We ran r²SCAN on zircon-type hafnium silicate(110) and found that its E_surf is 1.51 J m-2. When the (0001) surface of Ba5Al9 (space group R-3m) is calculated with r²SCAN, the E_surf is 0.49 J m-2. We ran r²SCAN on tetragonal Ag₂CdGeO₄(100) (space group I4̄, no. 82) (remark: perhaps lowered by a distortion) and found that its E_surf is 0.58 J m-2. When monoclinic CuBeGaSe₃(112) (space group Cm, no. 8) is calculated with r²SCAN, the E_surf is 0.46 J m-2. When tetragonal Mg₂PtO₄(001) (space group P4₃22, no. 95) is calculated with r2SCAN+rVV10, the E_surf is 1.94 J m-2. We ran r²SCAN on cubic Ba₂CaTeO₆(111) (space group Fm3̄m, no. 225) and found that its E_surf is 1.22 J m-2. We ran r²SCAN on rhombohedral Li₃TbTe₃(0001) (space group R3̄, no. 148) and found that its E_surf is 0.25 J m-2. We ran r2SCAN+D4 on triclinic bismuth triazide(010) (space group P1̄, no. 2) and found that its E_surf is 0.19 J m-2. When the (112) surface of W2NiB2 (space group Immm) (no spin) is calculated with r²SCAN, the E_surf is 3.16 J m-2. We ran r2SCAN+rVV10 on monoclinic NaAs(001) (space group P2₁/c, no. 14) and found that its E_surf is 0.39 J m-2. When monoclinic SnAsN₃(111̄) (space group P2₁, no. 4) is calculated with r²SCAN, the E_surf is 0.87 J m-2. When orthorhombic CN(210) (space group Pnnm, no. 58) is calculated with r²SCAN (remark: may be polar), the E_surf is 0.94 J m-2. We ran r²SCAN on the (111) surface of YPd4As2 (space group P42/mnm) and found that its E_surf is 1.16 J m-2. We ran PBEsol on cubic V₃Zn(111) (space group Pm3̄n, no. 223) and found that its E_surf is 2.47 J m-2. We ran r²SCAN on rhombohedral La₆HfO₁₂(101̄1) (space group R3̄, no. 148) and found that its E_surf is 0.54 J m-2. We ran r²SCAN on hexagonal LuInO₃(112̄0) (space group P6₃cm, no. 185) and found that its E_surf is 1.04 J m-2.